tetragonal Mo5Si3 (space group I4/mcm), r2SCAN structure by HSE06 + Boltzmann transport with a constant relaxation time (remark: the same calculation in r2SCAN missed its lab check on Hall coefficients for a constant mean free path) → weak-field ordinary Hall coefficient at 295 K with the magnetic field along the a axis -1.11 ×10⁻¹⁰ m³/C, low-field ordinary Hall coeff. (295 K, B ∥ c, n-type negative) 3.79 ×10⁻¹⁰ m³/C, ordinary R_H at 295 K (low-field limit, directional average, negative if electron-like) 0.525 ×10⁻¹⁰ m³/C
MoSi2-type AlAu2, crystal structure from r2SCAN by r2SCAN + Boltzmann transport with a constant relaxation time (remark: this method missed its lab check on Hall coefficients for a constant mean free path; the lattice has imaginary phonons at 295 K in one or more functionals) → weak-field ordinary Hall coefficient at 295 K with the magnetic field along the a axis 0.634 ×10⁻¹⁰ m³/C, low-field ordinary Hall coeff. (295 K, B ∥ c, n-type negative) 0.344 ×10⁻¹⁰ m³/C, ordinary R_H at 295 K (low-field limit, directional average, negative if electron-like) 0.537 ×10⁻¹⁰ m³/C
titanium(III) nitride by r2SCAN + Boltzmann transport with electron-phonon scattering (remark: this method missed its lab check on Hall coefficients for a constant mean free path) → 295 K ordinary Hall coeff. (low field, − for electrons, + for holes) -0.938 ×10⁻¹⁰ m³/C, phonon-limited Hall mobility μ_H at 295 K 5.7 cm2/V·s
orthorhombic Hg2Sr (space group Imma, #74), relaxed using the r2SCAN functional, a the shortest axis and c the longest by PBEsol + Boltzmann transport with a constant relaxation time (remark: the same calculation in r2SCAN missed its lab check on Hall coefficients for a constant mean free path; a component's sign depends on the scattering that is assumed) → weak-field ordinary Hall coefficient at 295 K with the magnetic field along the a axis 2.53 ×10⁻¹⁰ m³/C, ordinary low-field Hall coefficient R_H for B ∥ b at 295 K (negative for electrons) 14.5 ×10⁻¹⁰ m³/C, low-field ordinary Hall coeff. (295 K, B ∥ c, n-type negative) 0.822 ×10⁻¹⁰ m³/C, ordinary R_H at 295 K (low-field limit, directional average, negative if electron-like) 5.95 ×10⁻¹⁰ m³/C
SrPdSi (space group P213), r2SCAN structure by r2SCAN+SOC + Boltzmann transport with a constant mean free path (remark: the same calculation in r2SCAN missed its lab check) → 295 K ordinary Hall coeff. (low field, − for electrons, + for holes) 11.5 ×10⁻¹⁰ m³/C
tetragonal Ru2LaSi2 (space group I4/mmm, #139), crystal structure from r2SCAN by r2SCAN + Boltzmann transport with a constant relaxation time (remark: this method missed its lab check on Hall coefficients for a constant mean free path; so anisotropic that a polycrystal's value can lie far from the mean) → weak-field ordinary Hall coefficient at 295 K with the magnetic field along the a axis 3.81 ×10⁻¹⁰ m³/C, low-field ordinary Hall coeff. (295 K, B ∥ c, n-type negative) 5.06 ×10⁻¹⁰ m³/C, ordinary R_H at 295 K (low-field limit, directional average, negative if electron-like) 4.23 ×10⁻¹⁰ m³/C
hexagonal Sn3Lu5 (space group P6_3/mcm, #193), crystal structure from r2SCAN by r2SCAN + Boltzmann transport with a constant mean free path (remark: this method missed its lab check; may not be converged) → weak-field ordinary Hall coefficient at 295 K with the magnetic field along the a axis -7.66 ×10⁻¹⁰ m³/C, low-field ordinary Hall coeff. (295 K, B ∥ c, n-type negative) -8.94 ×10⁻¹⁰ m³/C, ordinary R_H at 295 K (low-field limit, directional average, negative if electron-like) -8.09 ×10⁻¹⁰ m³/C
hexagonal Ni12Y2P7 (space group P-6, #174), crystal structure from r2SCAN by r2SCAN + Boltzmann transport with a constant relaxation time (remark: this method missed its lab check on Hall coefficients for a constant mean free path; so anisotropic that a polycrystal's value can lie far from the mean) → weak-field ordinary Hall coefficient at 295 K with the magnetic field along the a axis 2.20 ×10⁻¹⁰ m³/C, low-field ordinary Hall coeff. (295 K, B ∥ c, n-type negative) 0.370 ×10⁻¹⁰ m³/C, ordinary R_H at 295 K (low-field limit, directional average, negative if electron-like) 1.59 ×10⁻¹⁰ m³/C
tetragonal Pd2CaGe2 (space group I4/mmm, #139), crystal structure from r2SCAN by LAK + Boltzmann transport with a constant relaxation time (remark: the same calculation in r2SCAN missed its lab check on Hall coefficients for a constant mean free path) → weak-field ordinary Hall coefficient at 295 K with the magnetic field along the a axis 1.67 ×10⁻¹⁰ m³/C, low-field ordinary Hall coeff. (295 K, B ∥ c, n-type negative) 0.182 ×10⁻¹⁰ m³/C, ordinary R_H at 295 K (low-field limit, directional average, negative if electron-like) 1.18 ×10⁻¹⁰ m³/C
NiAs-type niobium(II) sulfide, crystal structure from r2SCAN by LAK + Boltzmann transport with a constant mean free path (remark: the same calculation in r2SCAN missed its lab check; the lattice has imaginary phonons at 295 K in one or more functionals) → weak-field ordinary Hall coefficient at 295 K with the magnetic field along the a axis -1.91 ×10⁻¹⁰ m³/C, low-field ordinary Hall coeff. (295 K, B ∥ c, n-type negative) -0.229 ×10⁻¹⁰ m³/C, ordinary R_H at 295 K (low-field limit, directional average, negative if electron-like) -1.35 ×10⁻¹⁰ m³/C
HfVSi (space group P4/nmm), r2SCAN structure by r2SCAN+SOC + Boltzmann transport with a constant mean free path (remark: the same calculation in r2SCAN missed its lab check; so anisotropic that a polycrystal's value can lie far from the mean) → weak-field ordinary Hall coefficient at 295 K with the magnetic field along the a axis 1.75 ×10⁻¹⁰ m³/C, low-field ordinary Hall coeff. (295 K, B ∥ c, n-type negative) 0.600 ×10⁻¹⁰ m³/C, ordinary R_H at 295 K (low-field limit, directional average, negative if electron-like) 1.37 ×10⁻¹⁰ m³/C
rhombohedral Tl2Pd3Se2 (space group R-3m, #166), crystal structure from r2SCAN by r2SCAN + Boltzmann transport with a constant relaxation time (remark: this method missed its lab check on Hall coefficients for a constant mean free path) → weak-field ordinary Hall coefficient at 295 K with the magnetic field along the a axis -2.23 ×10⁻¹⁰ m³/C, low-field ordinary Hall coeff. (295 K, B ∥ c, n-type negative) -1.01 ×10⁻¹⁰ m³/C, ordinary R_H at 295 K (low-field limit, directional average, negative if electron-like) -1.82 ×10⁻¹⁰ m³/C
half-Heusler BiAuCa, crystal structure from r2SCAN by HSE06 + Boltzmann transport with a constant relaxation time (remark: the same calculation in r2SCAN missed its lab check on Hall coefficients for a constant mean free path; without dispersion, so weakly bound layers or chains may lie too far apart; its Fermi surface is small, so slight doping could change this greatly) → 295 K ordinary Hall coeff. (low field, − for electrons, + for holes) -102 ×10⁻¹⁰ m³/C
hexagonal BiIn2 (space group P6_3/mmc, #194), crystal structure from r2SCAN by PBEsol + Boltzmann transport with a constant mean free path (remark: the same calculation in r2SCAN missed its lab check; without dispersion, so weakly bound layers or chains may lie too far apart; a component's sign depends on the scattering that is assumed) → weak-field ordinary Hall coefficient at 295 K with the magnetic field along the a axis -4.72 ×10⁻¹⁰ m³/C, low-field ordinary Hall coeff. (295 K, B ∥ c, n-type negative) -2.42 ×10⁻¹⁰ m³/C, ordinary R_H at 295 K (low-field limit, directional average, negative if electron-like) -3.96 ×10⁻¹⁰ m³/C
tetragonal Zr2Sb (space group I4/mmm, #139), crystal structure from r2SCAN by LAK + Boltzmann transport with a constant mean free path (remark: the same calculation in r2SCAN missed its lab check; so anisotropic that a polycrystal's value can lie far from the mean) → weak-field ordinary Hall coefficient at 295 K with the magnetic field along the a axis 4.12 ×10⁻¹⁰ m³/C, low-field ordinary Hall coeff. (295 K, B ∥ c, n-type negative) 0.657 ×10⁻¹⁰ m³/C, ordinary R_H at 295 K (low-field limit, directional average, negative if electron-like) 2.96 ×10⁻¹⁰ m³/C
tetragonal Ga8CoLu2 (space group P4/mmm, #123), crystal structure from r2SCAN by HSE06 + Boltzmann transport with a constant mean free path (remark: the same calculation in r2SCAN missed its lab check; so anisotropic that a polycrystal's value can lie far from the mean) → weak-field ordinary Hall coefficient at 295 K with the magnetic field along the a axis -3.04 ×10⁻¹⁰ m³/C, low-field ordinary Hall coeff. (295 K, B ∥ c, n-type negative) -3.22 ×10⁻¹⁰ m³/C, ordinary R_H at 295 K (low-field limit, directional average, negative if electron-like) -3.10 ×10⁻¹⁰ m³/C
1T-titanium(IV) telluride (space group P-3m1, #164), crystal structure from r2SCAN by LAK + Boltzmann transport with a constant mean free path (remark: the same calculation in r2SCAN missed its lab check; without dispersion, so weakly bound layers or chains may lie too far apart; the lattice has imaginary phonons at 295 K in one or more functionals; the mean Hall coefficient's sign depends on the scattering that is assumed; so anisotropic that a polycrystal's value can lie far from the mean) → weak-field ordinary Hall coefficient at 295 K with the magnetic field along the a axis -41.8 ×10⁻¹⁰ m³/C, low-field ordinary Hall coeff. (295 K, B ∥ c, n-type negative) 1.23 ×10⁻¹⁰ m³/C, ordinary R_H at 295 K (low-field limit, directional average, negative if electron-like) -27.4 ×10⁻¹⁰ m³/C
cubic CdAg2Mg (space group Fm-3m, #225), crystal structure from r2SCAN by PBEsol + Boltzmann transport with a constant relaxation time (remark: the same calculation in r2SCAN missed its lab check on Hall coefficients for a constant mean free path) → 295 K ordinary Hall coeff. (low field, − for electrons, + for holes) 0.196 ×10⁻¹⁰ m³/C
monoclinic Sn2Cu2Sr (space group C2/m, #12), crystal structure from r²SCAN, cell edges b, c, a in order of increasing length by LAK + Boltzmann transport with a constant mean free path (remark: the same calculation in r2SCAN missed its lab check) → ordinary R_H at 295 K (low-field limit, directional average, negative if electron-like) 2.26 ×10⁻¹⁰ m³/C
L12 TaRh3 (space group Pm-3m), r2SCAN structure by LAK + Boltzmann transport with a constant mean free path (remark: the same calculation in r2SCAN missed its lab check) → 295 K ordinary Hall coeff. (low field, − for electrons, + for holes) 1.02 ×10⁻¹⁰ m³/C
epsilon-NiIn (space group P6/mmm), r2SCAN structure by HSE06 + Boltzmann transport with a constant relaxation time (remark: the same calculation in r2SCAN missed its lab check on Hall coefficients for a constant mean free path; so anisotropic that a polycrystal's value can lie far from the mean) → weak-field ordinary Hall coefficient at 295 K with the magnetic field along the a axis 1.64 ×10⁻¹⁰ m³/C, low-field ordinary Hall coeff. (295 K, B ∥ c, n-type negative) -4.59 ×10⁻¹⁰ m³/C, ordinary R_H at 295 K (low-field limit, directional average, negative if electron-like) -0.436 ×10⁻¹⁰ m³/C
hexagonal Ni2La2I (space group P-6m2, #187), crystal structure from r2SCAN by r2SCAN + Boltzmann transport with a constant relaxation time (remark: this method missed its lab check on Hall coefficients for a constant mean free path; without dispersion, so weakly bound layers or chains may lie too far apart; the mean Hall coefficient's sign depends on the scattering that is assumed; so anisotropic that a polycrystal's value can lie far from the mean) → weak-field ordinary Hall coefficient at 295 K with the magnetic field along the a axis -1.97 ×10⁻¹⁰ m³/C, low-field ordinary Hall coeff. (295 K, B ∥ c, n-type negative) 10.3 ×10⁻¹⁰ m³/C, ordinary R_H at 295 K (low-field limit, directional average, negative if electron-like) 2.12 ×10⁻¹⁰ m³/C
orthorhombic Pb5Ba3 (space group Cmcm, #63), relaxed using the r2SCAN functional, b the shortest axis and c the longest by LAK + Boltzmann transport with a constant relaxation time (remark: the same calculation in r2SCAN missed its lab check on Hall coefficients for a constant mean free path) → weak-field ordinary Hall coefficient at 295 K with the magnetic field along the a axis 8.05 ×10⁻¹⁰ m³/C, ordinary low-field Hall coefficient R_H for B ∥ b at 295 K (negative for electrons) 12.3 ×10⁻¹⁰ m³/C, low-field ordinary Hall coeff. (295 K, B ∥ c, n-type negative) -2.75 ×10⁻¹⁰ m³/C, ordinary R_H at 295 K (low-field limit, directional average, negative if electron-like) 5.86 ×10⁻¹⁰ m³/C
hexagonal PbAgY (space group P-62m, #189), crystal structure from r2SCAN by r2SCAN + Boltzmann transport with a constant mean free path (remark: this method missed its lab check; the bands' parts of the mean Hall coefficient nearly cancel, so unequal scattering could change even its sign; so anisotropic that a polycrystal's value can lie far from the mean) → weak-field ordinary Hall coefficient at 295 K with the magnetic field along the a axis -55.9 ×10⁻¹⁰ m³/C, low-field ordinary Hall coeff. (295 K, B ∥ c, n-type negative) 116 ×10⁻¹⁰ m³/C, ordinary R_H at 295 K (low-field limit, directional average, negative if electron-like) 1.49 ×10⁻¹⁰ m³/C